r2SCAN+rVV10 run on initially bare Si(100), with buckled dimers (p(2×2)), after adsorbing 6.8 HBr per nm², 1.18 nm² cell (remark: a rebuilt layer, which a real surface needn't reach; from a provisional projection) finished: Br-Si ICOHP (avg.), added Br attached to 1 Si = -6.38 eV, mean Br-Si bond order (ICOBI) for added Br bonded to 1 Si = 0.91